Calculated properties

compound	case	method	remark	result
the reaction C2H5* + O* → C2H4* + OH* on Pt(111)	-	r2SCAN+rVV10//rev-vdW-DF2	not checked against measurements	reaction energy at infinite separation of the adsorbed species -0.26 eV
surface reaction MoI3_ads → MoI2_ads + I_ads on single-crystal Mo(110)	-	rev-vdW-DF2	this method puts whole depositions too far uphill; a bond is so stretched that an adsorbate may be little more than its pieces	reaction energy at infinite separation of the adsorbed species -0.34 eV
surface step RuOF4* + H* → RuOF3* + HF* on the (0001) face of ruthenium	-	r2SCAN+rVV10//rev-vdW-DF2	this method puts whole depositions too far uphill	reaction energy at infinite separation of the adsorbed species 0.52 eV
AlH(CH3)* → AlH* + CH3* on Al-terminated Al3Ta(110)	-	RPBE//rev-vdW-DF2	this method puts whole depositions too far uphill	reaction energy at infinite separation of the adsorbed species 0.72 eV
H-transfer step from adsorbed IrHCl2 to the Ir(111) surface, IrHCl2* → IrCl2* + H*	-	rev-vdW-DF2	this method puts whole depositions too far uphill; a bond is so stretched that an adsorbate may be little more than its pieces	reaction energy at infinite separation of the adsorbed species 0.12 eV
dissociation of adsorbed CHNCC into adsorbed CCNC and H on the Al/Co-terminated CoAl(110) surface	-	optB88-vdW//rev-vdW-DF2	not checked against measurements	reaction energy at infinite separation of the adsorbed species -0.11 eV
amorphous Si3N4 with surface densities of 4.3 NH2 and 4.3 NH per nm²	reaction NH2* + benzaldehyde → N=C7H6* + H2O, 1.16 nm² supercell	optB88-vdW//r2SCAN+rVV10	not checked against measurements; its edge-sharing tetrahedra may be unusually reactive; one patch of a glass that a learned potential made; the slab has a lower form	adsorbed-product state energy with respect to the isolated reactants -0.84 eV; reaction energy from the separated reactants to the separated products -0.20 eV; energy required to desorb the gaseous product 0.64 eV
clean (110) surface of tungsten	reaction SiH3(NiPr2) → SiH2(NiPr2)* + H* (SiH3(NiPr2) = (diisopropylamino)silane) at a full inhibitor layer of butanethiol (bound by BuSH → C4H9* + S* + ½ H2; 2.7 per nm²), 1.48 nm² supercell	rev-vdW-DF2//r2SCAN+rVV10	not checked against measurements; the inhibitors move aside, over an unknown barrier	adsorbed-product state energy with respect to the isolated reactants -2.04 eV
CH2C(CH2)N(ads) → CH2C(CH)N(ads) + H(ads) on Si-terminated TaSi2(10-12)	-	rev-vdW-DF2	not checked against measurements	reaction energy at infinite separation of the adsorbed species 0.00 eV
amorphous SiO2 with 4.1 OH per 100 Å² of surface	reaction O-[C4H12NSi]* + HfCp2Me2 → O-Hf(C5H5)2Me* + [C4H12NSi]Me (HfCp2Me2 = bis(cyclopentadienyl)dimethylhafnium) at a full inhibitor layer of bis(dimethylamino)dimethylsilane (bound by SiMe2(NMe2)2 + H* → SiC4H12N* + C2H7N; 2.1 per nm²), less one molecule per cell,, 1.45 nm² supercell	ωB97M-V//r2SCAN+rVV10	not checked against measurements; one patch of a glass that a learned potential made; the reference layer relaxed to a lower form; the slab has a lower form	adsorbed-product state energy with respect to the isolated reactants -0.47 eV; reaction energy from the separated reactants to the separated products -0.39 eV
Al(CH3)* + H* → Al* + CH4* on the Rh(211) surface	-	r2SCAN+rVV10//rev-vdW-DF2	this method puts whole depositions too far uphill; the slab's lower magnetic state isn't used	reaction energy at infinite separation of the adsorbed species 0.24 eV
step in which adsorbed Ni(CH2CHCH2)2 and adsorbed H react to give adsorbed Ni(CH2CHCH2) and adsorbed CH3CHCH2 on Ni/Si-terminated NiSi(111)	-	r2SCAN+rVV10//rev-vdW-DF2	this method puts whole depositions too far uphill	reaction energy at infinite separation of the adsorbed species -1.10 eV
AlBrI3* ⟶ AlBrI2* + I* at the Al-terminated (110) facet of γ-phase TiAl	-	rev-vdW-DF2	this method puts whole depositions too far uphill	reaction energy at infinite separation of the adsorbed species -0.59 eV
NH2/NH3-terminated AlN(0001), with NH2 on 3/4 and NH3 on 1/4 of the topmost Al atoms	reaction N-H* + Mo(NMe2)4 → N-Mo(NMe2)3* + HNMe2 (Mo(NMe2)4 = tetrakis(dimethylamido)molybdenum), 1.00 nm² supercell	optB88-vdW//r2SCAN+rVV10	not checked against measurements; the polar slab has an unscreened field	E(separated products) − E(separated reactants), with the surface annealed -0.40 eV
scission of C2H6* into C2H5* and H* on the (100) face of the δ phase of Ni2Si terminated by Ni (axes b < a < c)	-	rev-vdW-DF2	not checked against measurements	reaction energy at infinite separation of the adsorbed species 0.28 eV
reaction Cu(P(CH3)3)(Cp)* + O* → Cu(cyclo[CCHCHCHCH])(P(CH3)3)* + OH* on Cu(111)	-	rev-vdW-DF2	this method puts whole depositions too far uphill	reaction energy at infinite separation of the adsorbed species -1.01 eV